Task: estimate the r2SCAN result for SiO2 (P3_121, #152) (α-quartz structure, in compression along [0001], other stresses relaxed) (remark: past the first instability in r2SCAN).
Answer: E_strain at 14% compressive strain 89.6 meV atom⁻¹, E_strain at 16% compressive strain 116.2 meV atom⁻¹, E_strain at 18% compressive strain 145.0 meV atom⁻¹, E_strain at 19% compressive strain 159.9 meV atom⁻¹, E_strain at 20% compressive strain 175.1 meV atom⁻¹ and E_strain at 22% compressive strain 206.0 meV atom⁻¹

Q: What does r2SCAN give for AlN (P6_3mc, #186) (wurtzite structure, in uniaxial strain normal to (10-10), lateral lattice held)?
A: The energy relative to the unstrained structure at 1.2% tensile strain is 1.9 meV atom⁻¹, the energy relative to the unstrained structure at 3% tensile strain is 11.5 meV atom⁻¹, the energy relative to the unstrained structure at 6% tensile strain is 44.9 meV atom⁻¹, the energy relative to the unstrained structure at 9% tensile strain is 97.7 meV atom⁻¹, the energy relative to the unstrained structure at 12% tensile strain is 166.9 meV atom⁻¹ and the energy relative to the unstrained structure at 15% tensile strain is 248.9 meV atom⁻¹.

Q: What does r2SCAN give for Si (Fd-3m, #227) (in shear on (110) along [001], other stresses relaxed)?
A: The strain energy at 1.4% shear strain is 1.0 meV atom⁻¹, the strain energy at 3.5% shear strain is 6.3 meV atom⁻¹, the strain energy at 7% shear strain is 25.4 meV atom⁻¹, the strain energy at 10.5% shear strain is 57.3 meV atom⁻¹, the strain energy at 14% shear strain is 101.7 meV atom⁻¹ and the strain energy at 17.5% shear strain is 158.0 meV atom⁻¹.

Task: estimate the r2SCAN result for CoSi2 (Fm-3m, #225) (fluorite-type structure, in uniaxial strain normal to (111), lateral lattice held) (remark: past the first instability in r2SCAN).
Answer: energy relative to the unstrained structure at 27% tensile strain 481.6 meV atom⁻¹, energy relative to the unstrained structure at 30% tensile strain 570.1 meV atom⁻¹, energy relative to the unstrained structure at 33% tensile strain 661.7 meV atom⁻¹ and energy relative to the unstrained structure at 33.8% tensile strain 684.6 meV atom⁻¹